r2SCAN predicts that La15ScSi24O72 [P1, #1] has a V/N of 14.3 Å^3/atom. r2SCAN+rVV10 gives the (110) surface of Li3PS4 [Pmn21] an electron affinity (semilocal DFT) of 2.89 eV and a semilocal IP of 6.00 eV. r2SCAN+U gives Ca16Cr15WO48 [P-1, #2] a ΔEf of -2.68 eV atom⁻¹. HSE06 predicts that TmCrO4 [I41/amd] has a density ρ of 6.24 g/cc and an energy above the lowest-energy combination of other phases of 3 meV atom⁻¹. PBEsol gives Sc3As2Se [Immm, #71] a net magnetization of 0.00 μB per atom. r2SCAN gives a (101)-oriented surface of Zr3P [P4_2/n, #86] a surface energy per unit area of 1.88 J/m². r2SCAN+rVV10 predicts that KAg3TiTe4 [P-43m, #215] has a ΔEf of -0.50 eV atom⁻¹. r2SCAN+rVV10 predicts that Cu3GeTe4 [I-42m] has a net magnetization of 0.00 μB per atom.